Computed values

[PBEsol on HSE06 geometries] monoclinic ZrO2 in P21/c, F on the O site neighboring a H interstitial, charge +1, spin 1/2, on the O site with 3 Zr at a mean 2.09 Å, about C1 symmetry, nucleus: H with 1 O at 0.97 Å and 1 Zr at 2.48 Å, part of the defect, 2.58 Å from the atom with the most spin (remark: this charge is never the stable one): A_iso(¹H) = 22.8 MHz, ¹H anisotropic hyperfine constant b (A∥ = a + 2b) = 1.84 MHz, net unpaired spin inside the atomic Voronoi polyhedron = 0.014 electrons
[rev-vdW-DF2//r²SCAN+rVV10] atomic F adsorbed on Si(100)-(2×1), with one Br on each dimer atom, coverage 0.85 per nm² (remark: not checked against measurements; a bond of the surface opens): E_slab+ads − E_slab − E_ads,free = -3.75 eV, Ead referenced to 0.5 F2 = -2.57 eV
[LC-ωPBE-D3(BJ)/SMD//B3LYP-D4] the aqueous cleavage of the Si-O bond of Si(CH3)(OH)2-OH (a cluster model of a low-k organosilicate) by H3PO4, 3 further explicit waters, etchant at 1 mol/L, associative path (remark: this method missed its lab check): overall free-energy barrier ΔG‡ (25 °C, largest climb from the reactants or any earlier minimum) = 74.9 kJ/mol, base-10 logarithm of the per-bond Eyring rate in s⁻¹ at 25 °C and an etchant concentration of 1 mol L⁻¹ = -0.3
[r²SCAN+rVV10] isolated Sr atom on substrate-free 1T-SnS2 single layer with a cross-layer S vacancy pair on nearest-neighbour top and bottom sites (remark: this method missed its lab check): adsorption energy at the most stable site, relative to the isolated atom (positive = bound) = 5.24 eV, formation energy at the most stable site, referenced to bulk Sr = -3.26 eV, ΔE at the most stable site, relative to an adatom on the defect-free sheet = -1.25 eV
[transition-state theory on HSE06-D3(BJ)//r²SCAN+rVV10 with a ωB97M-V cluster correction] otherwise H-covered Si0.5Ge0.5(001)-2×1, strained to the lattice of Si (−2.0%), reaction Si2H6(g) → SiH3* + SiH3* (dissociative adsorption; SiH3 goes to the Si atom and SiH3 to the Ge atom) at the two atoms of one dimer (bare Si and bare Ge), 2.36 nm² cell (remark: r2SCAN+rVV10 missed its lab check on barriers; one random arrangement of the alloy): log10 of the surface reaction rate constant in s⁻¹, starting from the adsorbed state, at 800 °C = 7.8, log10 of the surface reaction rate constant in s⁻¹, starting from the adsorbed state, at 1000 °C = 8.6
[r²SCAN-D4//ωB97X-D3(BJ)] gas-phase ion-pair formation e⁻ + WCl5(NEtMe) → WCl4(NEtMe)⁺ + Cl⁻ + e⁻ (remark: not checked against measurements): 0 K thermochemical threshold energy = 6.39 eV
[transition-state theory on rev-vdW-DF2//r²SCAN+rVV10] bare W(110), reaction AlMe2(OiPr) → AlC4H10O* + CH3* (AlMe2(OiPr) = isopropoxodimethylaluminium) at a full inhibitor layer of acetylacetone (enol) (bound by Hacac → C5H7O2* + ½ H2; 2.7 per nm²), 1.48 nm² cell, gas at 10 Pa (remark: not checked against measurements; from a constrained structure, not a true saddle; the product can fall back, so it assumes a further step that takes 1 s; with estimated vibrations): log10(net TOF / s⁻¹) at 150 °C, without competing reactions = -19.8, log10(net TOF / s⁻¹) at 250 °C, without competing reactions = -16.7, log10(net TOF / s⁻¹) at 350 °C, without competing reactions = -16.0
[r²SCAN+rVV10] ZrCl4 on amorphous Al2O3 bearing 7.2 nm⁻² F, intact molecule, surface coverage 0.90 nm^-2 (remark: one small patch, and a learned potential made the glass; the surface is metastable, as it has a lower form; a bond of the surface opens): surface distortion energy = 1.62 eV, adsorbate strain energy (distortion/interaction analysis) = 0.95 eV, interaction energy between the deformed adsorbate and the deformed surface = -4.22 eV, non-local van der Waals contribution to the adsorption energy = -0.55 eV, ΔZPE_ads = 0.04 eV, highest harmonic ν̃ of the adsorbate = 431 cm-1
[rev-vdW-DF2] (0001) face of beta-Si3N4 carrying 6.0 NH2 sites and 6.0 NH sites per nm², band of the rock of NH2 bonded to Si (the higher in wavenumber of 2 such; one mode per cell) at the reacting site after the step N-H* + HfCp(NMe2)3 → N-Hf(C5H5)(NMe2)2* + HNMe2, 1.5 nm² supercell (remark: not checked against measurements; the product may have lower forms): infrared intensity per cell for polarization perpendicular to the surface = 3.3 km/mol
[DFT-HSE06] SiO2-covered Si(110) capped with HfO2, Si dangling bond (backed by three Si, a centre of the Pb family) near the interface, top interface SiO2/Si(110), no. 1, 0.8 Å on the Si side (remark: one site in one model; this method failed its lab check): effective Hubbard correlation energy U of the defect at charge 0 = 0.72 eV
[HSE06-D3(BJ)//r²SCAN+rVV10] a-HfO2 with an OH site density of 6.7 sites/nm², reaction [C4H11O3P]* + Ru(tmm)(CO)3 → [C4H11O3P]Ru(tmm)(CO)2* + CO (Ru(tmm)(CO)3 = tricarbonyl(trimethylenemethane)ruthenium) at a full inhibitor layer of butylphosphonic acid (bound by BuPO3H2 + OH* → PC4H10O3* + H2O; 3.3 per nm²), 1.19 nm² surface unit cell (remark: not checked against measurements; one patch of a glass that a learned potential made): ETS relative to the separated reactants = 1.75 eV, Ea from the adsorbed state = 2.37 eV, ΔE, separated reactants → adsorbed products = 1.31 eV, ΔE_rxn (separated reactants → separated products) = 1.44 eV
[DFT-HSE06] β-Ga2O3 in C2/m, C on O's site next to a vacancy of O, in its lowest form at each charge (remark: not checked against measurements): defect relaxation volume for q = 0 = 10.4 Å3, dE_f/dε for biaxial strain in the (001) plane, tension positive, q = 0 = -173 meV/%, formation energy change per unit tensile strain under [100] uniaxial stress, defect charge 0 = -74 meV/%
[r²SCAN with spin–orbit coupling] CaNi2Ge2 in I4/mmm (remark: not checked against measurements): total Fermi surface area, summed over both spins = 31.1 Å⁻², average Fermi velocity = 5.67 ×10⁵ m/s, N(EF) = 0.583 states/(eV atom)
[DFT-r2SCAN] NiAl in Pm-3m, uniaxial deformation normal to the (111) planes, Poisson effect suppressed (remark: past the first instability in r2SCAN): lowest phonon frequency at 15% tensile strain (small-supercell wavevectors, translational modes excluded, negative if imaginary) = -1.48 THz, lowest phonon frequency at 18% tensile strain (small-supercell wavevectors, translational modes excluded, negative if imaginary) = -1.94 THz
[HSE06 on r²SCAN geometries] In-Ga-O in the amorphous phase (In:Ga at. ratio 1:1), O atom (bonded to 2 In and 1 Ga at 1.82 to 2.15 Å) (the higher in coupling of 2 such), defect-free quenched configuration #1 (remark: such values missed their lab check; a learned potential made the glass): ¹⁷O NMR quadrupolar coupling parameter C_Q = 5.89 MHz
[RPA@PBEsol//r²SCAN+rVV10] AlMe3 adsorbed on a free monolayer of WSe2, intact molecule, surface coverage 0.66 nm^-2 (remark: not checked against measurements; counts from the monomer, though the vapour can be largely dimers): E_slab+ads − E_slab − E_ads,free = -0.41 eV
[r²SCAN with spin–orbit coupling + Boltzmann transport with a constant mean free path] InMo6Se8 Chevrel phase, at the r2SCAN equilibrium geometry (remark: the same calculation in r2SCAN missed its lab check): apparent carrier concentration from the magnitude of the mean Hall coefficient at 295 K = 6.93 ×10²² cm⁻³, μH(295 K) per nm of mean free path = 0.198 cm2/V·s
[harmonic transition-state theory on RPBE//rev-vdW-DF2] elementary step CH3CCH2* + * → CH2CCH2* + H* on tetragonal WSi2(112) with Si termination: log10 of the forward rate constant in s⁻¹ at 200 °C = -3.4, log10 of the forward rate constant in s⁻¹ at 300 °C = -0.9, log10 of the forward rate constant in s⁻¹ at 400 °C = 0.9, log₁₀(k_−1/s⁻¹), reverse step, per site with θ = 1 for each reacting adsorbate, T = 300 °C = 1.4
[r²SCAN-D4//ωB97X-D3(BJ)] gas-phase dissociative ionization e⁻ + InCl(NMe2)2 → InCl(NMe2) + NMe2⁺ + 2 e⁻ (remark: not checked against measurements; a ground state's spin is unsure; the ion is taken intact, though it has a lower isomer): 0 K thermochemical threshold energy = 10.45 eV
[B2GP-PLYP-D3(BJ)//ωB97X-D3(BJ)] gaseous RuHCl3⁺, doublet, rearranged, cation of: trichlorohydridoruthenium (remark: a ground state's spin is unsure): ΔEel(doublet → quartet) = -0.16 eV
[a collision-limit estimate on CCSD(T)//PBE0-D3(BJ)] gas-phase reaction SnCl3(NCO) → SnCl3 + NCO (remark: not checked against measurements): upper bound on log10(k∞/s⁻¹) at 200 °C = -20.1, upper bound on log10(k∞/s⁻¹) at 300 °C = -13.4, upper bound on log10(k∞/s⁻¹) at 400 °C = -8.7
[ωB97M-V/SMD//B3LYP-D4] Si–Ge oxidation reaction between HO2⁻ and the SiH(GeH3)(SiH3)–GeH3 molecular cluster model of SiGe in aqueous solution, 3 additional explicit water molecules, 1 M etchant, stepwise oxidation (remark: this method missed its lab check; ωB97M-V's barriers for Ge and SiGe are far above those from measured etch rates): gas-phase electronic component of the free-energy barrier at 25 °C = -89.0 kJ/mol, ΔΔG‡_solv (continuum model, 25 °C) = 86.4 kJ/mol, ZPE correction to the activation free energy at 25 °C = 2.9 kJ/mol, ΔH_therm contribution to ΔG‡(25 °C) = 2.1 kJ/mol, entropy term (-TΔS) of the free energy barrier at 25 °C = 50.1 kJ/mol
[r²SCAN+rVV10] bare RuAl(110), F atom (in F3Si; bonded to Si; one of 2 alike) of reacted SiF4 (split into F3Si (on Ru) and F (on Al and Ru)), coverage 1.00 per nm² (remark: other products may be lower): bonded F–Si distance = 1.59 angstrom, height above the topmost non-hydrogen atom of the adsorbate-free surface = 3.3 angstrom
[DFT-HSE06] N on O's site in amorphous In-Ga-Zn oxide (In:Ga:Zn = 2:1:1), at an O site originally bonded to In at 2.10 Å, In at 2.17 Å, In at 2.19 Å, In at 2.38 Å (remark: a learned potential made the glass; not checked against measurements, and a related check on crystals missed; a single hole may be bound too weakly; one site in one model; includes a lasting rearrangement of the glass): donor ionization energy (+/0) = 0.98 eV, ε(+/0) − Ev = 1.48 eV
[LAK ΔSCF on r²SCAN geometries] amorphous multicomponent oxide with In, Ga and Zn cations in a mole ratio of 2:2:1, In atom (with a share of the trapped electrons; neighbours O at 2.07, 2.12, 2.32 and 2.51 Å; nearest metal In at 2.74 Å; 2.64 Å from the defect) at interstitial H (charge -1; as a hydroxyl; nearest metals In at 2.6 Å, Ga at 2.7 Å, In at 2.8 Å, In at 2.9 Å and In at 2.9 Å) (remark: not checked against measurements; a learned potential made the glass; the structure isn't a minimum in HSE06; metals trap two of the electrons, and in HSE06 such forms are almost never as stable as charge +1; includes a lasting rearrangement of the glass; without the cell's charged background, about 0.2 eV higher per unit of positive charge): In 3d core-level shift (CLS) from the mean In binding energy in the pristine film = -0.57 eV
[RPBE//rev-vdW-DF2] ligand detachment step on Al3Ti(110) with Al termination (Ti(CH3C(CH2)CH3)F3* → TiF3* + CH3C(CH2)CH3*) (remark: this method puts whole depositions too far uphill): reaction energy with each species adsorbed separately = 0.06 eV
[PBEsol ΔSCF on r²SCAN+rVV10 geometries] bare Mo(110), surface Mo atom (bonded to H and 10 Mo; level with the adsorbate-free surface's top heavy atom; one of 3 alike) beside the adsorbed product of the step OH* → O* + H* (earlier: OH is adsorbed alone), coverage 0.89 per nm² (remark: the product may have lower forms): Mo 3d5/2 XPS peak position on a Fermi-referenced binding-energy scale calibrated with one measured line = 227.66 eV, ΔBE(Mo 3d5/2) vs. the substrate peak = -0.24 eV
[ωB97X-D3(BJ)] gaseous RuF(CO)4⁺, singlet, cation of: tetracarbonylfluororuthenium: largest carbon–ruthenium–fluorine bond angle = 163 degrees
[DFT-r2SCAN] bulk SiGe (F-43m) in which 1.56% of the germanium sites are occupied by bismuth (impurity density 3.7×10²⁰ cm⁻³), chemically ordered alloy, periodic neutral impurities, r2SCAN lattice of the undoped host, spin-orbit coupling neglected (remark: the same calculation in HSE06 missed its lab check): theoretical electron-induced band gap change in the pristine host (jellium model, equal carrier density) = -0.004 eV, electron effective mass from the plasma frequency (undoped host in jellium, same n) = 0.333 m₀, Drude plasma frequency of the pristine host with the same electron concentration and a uniform compensating background = 1.23 eV
[PBEsol ΔSCF on HSE06 geometries] model 2 of the SiO2/Si(001) interface, Si atom (bonded to 2 O at 1.61 to 1.63 Å and 2 Si at 2.40 to 2.45 Å; 1.7 Å from the defect's centre; 1.3 Å into the Si from the interface) at a regular Si-Si bond with added S (charge 0; 1.6 Å into the Si from the interface) in a stack (remark: atoms' shifts narrowly missed their lab check; one small model of the interface; the passivant doesn't stay bonded at the defect; the named bond stays whole, and another breaks; the frozen core made Si's shifts 12% too large in test molecules): Si 2p BE shift (zero at the mean line inside defect-free Si) = 1.52 eV, Si 2p core-level shift in the initial-state approximation, relative to the average for atoms inside the silicon in the absence of the defect = 0.89 eV, final-state component of the Si 2p CLS (vs. defect-free Si interior average) = 0.63 eV
[rev-vdW-DF2] BBB_ads → B2_ads + B_ads on silicon-terminated CoSi2(111) (remark: this method missed its lab check; a pose that displaces a surface atom is lower; the saddle has no imaginary mode on a rigid slab; the surface itself rearranges; a lower path, on which other bonds change too, may exist): activation energy from the adsorbed reactant = 0.81 eV
[optB88-vdW//rev-vdW-DF2] surface reaction [Cu(CH3C(O)CHC(CH2)O)(P(CH3)3)]_ad → [Cu(P(CH3)3)]_ad + [CH3C(O)CHC(CH2)O]_ad on the (111) facet of Cu (remark: this method puts whole depositions too far uphill): reaction energy with each species adsorbed separately = 0.50 eV